Computed values

Crystal & System & Functional & ²⁷Al CQ [MHz] & Spin density integrated over the atom's Voronoi cell [electrons] \\
\hline
corundum (Al2O3) & Cr_Al defect, charge 0, spin 3/2, about C3 symmetry, nucleus: Al with 6 O at 1.85 to 1.97 Å, 3.49 Å from the atom with the most spin, mean of 3 alike & PBEsol on HSE06 geometries & 1.86 & 0.002 \\
wurtzite AlN & C_N defect, charge 0, spin 1/2, about Cs symmetry, nucleus: Al with 4 N at 1.89 to 1.91 Å, 2.98 Å from the atom with the most spin & DD-PBE0 on HSE06 geometries & 2.77 & 0.000 \\